DFT results

- Ruddlesden-Popper Cu2F7K3, neutral F-site vacancy (site 3 of 3), cell size N_atoms = 24: PBEsol N(E) within ~0.4 eV of EF 0.274 states/eV per atom, near-EF spin polarization -41.76 %, total spin magnetic moment of the cell 2.806 μ_B, max. atomic spin moment ms 0.596 μ_B
- Ag2CuLi3 (Amm2, no. 38): r2SCAN (remark: doubtful: the cell and its end members may not have kept one structure) mixing energy relative to Ag5Cu and Li5Cu in the Amm2 structure -122.6 meV/atom
- GeSc2(001) slab (P4/nmm, no. 129), slab thickness = 22.3 Å: r2SCAN work function Φ 2.99 eV
- Ca2O4Sn (Pbam, no. 55), Ta dopant on a Sn site, substituted fraction x = 1/4: LAK (remark: doubtful: it includes the strain energy of another functional's geometry) substitution energy -2.64 eV